DFT results

## reaction of GeCl2I2 with HI to form GeClI3 and HCl in the gas phase
ωB97X-D3(BJ) results
length of the newly formed Ge–I bond in the first product: 2.46 angstrom
MBO of the newly formed Ge–I bond in product 1: 1.09
Hirshfeld partial charge on the Ge atom of the first product: 0.26 e
new H–Cl bond length in the second product: 1.28 angstrom
H–Cl Mayer bond order in the second product (new bond): 0.99